Simulation summary

Crystal	Space group	Theory	Result
Li2C2 (lithium carbide)	Immm	r2SCAN shifted to the HSE06 gap	refractive index na at 589 nm 1.72; refractive index along the b axis at 589 nm 2.10; refractive index n in the crystallographic c direction at λ = 589 nm 1.78
thallium protactinium selenide Tl8PaSe6	R-3	r2SCAN+rVV10 shifted to the HSE06 gap	refractive index for 589 nm light polarised normal to the c axis 3.11; refractive index n in the crystallographic c direction at λ = 589 nm 3.09
sodium rhodium plutonium sulfide Na4RhPu3S8	R-3m	r2SCAN shifted to the HSE06 gap	refractive index for 589 nm light polarised normal to the c axis 2.12; refractive index n in the crystallographic c direction at λ = 589 nm 2.42
lithium vanadium fluoride LiVF3	R3c	r2SCAN+U shifted to the HSE06 gap	refractive index for 589 nm light polarised normal to the c axis 1.51; refractive index n in the crystallographic c direction at λ = 589 nm 1.52
C18H18N4O6	P1	r2SCAN+rVV10 shifted to the HSE06 gap	principal refractive index at 589 nm (44° from a) 1.66; n (λ = 589 nm, E at 29° to b) 1.87; refractive index (589 nm, 29° from c) 2.08
(HCl)(HI)	Cm	r2SCAN+rVV10 shifted to the HSE06 gap	refractive index along the b axis at 589 nm 1.63; refractive index (589 nm, 17° from c) 1.79; principal refractive index at 589 nm (17° from a) 1.83
CuAs2Cl	R3m	r2SCAN+rVV10 shifted to the HSE06 gap	refractive index for 589 nm light polarised normal to the c axis 4.62; refractive index n in the crystallographic c direction at λ = 589 nm 3.54
BaCo3(P2O7)2	P2_1/c	r2SCAN+U shifted to the HSE06 gap	refractive index along the b axis at 589 nm 1.70; principal refractive index at 589 nm (36° from a) 1.71; refractive index (589 nm, 13° from c) 1.73